Calculated properties

At the r2SCAN meta-GGA level, a neutral tungsten vacancy defect (site 4 of 4) in TiW7 in P4/mmm, No. 123 (32-atom supercell, Ti-rich conditions) shows a defect formation energy of 4.0 eV.
At the r2SCAN meta-GGA level, a neutral indium vacancy defect (site 3 of 4) in In7As5Sb2 in Immm, No. 71 (28-atom cell, chemical potentials of the pure elements) shows a defect formation energy of 1.7 eV.
According to DFT (PBEsol), a neutral molybdenum-on-tungsten antisite defect (site 3 of 3) in WMo in Amm2, No. 38 (36-atom supercell, Mo-rich conditions) has a defect formation energy of 0.0 eV.
According to N12, a neutral oxygen vacancy defect (2-fold site) in SrSnP2O8 in P-3, No. 147 (36-atom cell, chemical potentials of the pure elements) has a defect formation energy of 3.6 eV.
According to PET-OMat-S (machine-learned potential), a neutral palladium vacancy defect (site 2 of 5) in MnPd14Cu in P4/mmm, No. 123 (32-atom cell, chemical potentials of the pure elements) has a defect formation energy of 1.1 eV.
At the r2SCAN meta-GGA level, a neutral molybdenum vacancy defect in Mo6PtGa in Pm-3, No. 200 (32-atom cell, chemical potentials of the pure elements) shows a defect formation energy of 2.9 eV.
At the GAM level, a neutral Cs vacancy (3-fold site) in Cs2AuCdO in P-1 (30-atom cell, from the pure elements) (remark: doubtful: it includes the strain energy of another functional's geometry) shows a defect formation energy of 0.8 eV.
At the r2SCAN meta-GGA level, a neutral zinc vacancy defect (site 2 of 2) in MgZnO2 in Cmmm, No. 65 (24-atom cell, chemical potentials of the pure elements) shows a defect formation energy of 4.7 eV.